First-principles data

tetragonal ZnAu2O4 in I4_1/amd, tetragonal (at T = 300 K) was studied in r²SCAN, where its median heat-carrier speed in the most thermally conductive direction equals 2.0 km/s and its median τ of heat-carrying phonons along the κ_max direction equals 13 ps.
Within HSE, monoclinic CdZnTe2 in Cm, monoclinic is found to have an ε_inf of 7.09, a refr. index of 2.66, a birefringence magnitude of 0.032, a normal-incidence reflectance below the band gap of 0.206 and an electronic polarisability of 20.0 Å³ per formula unit.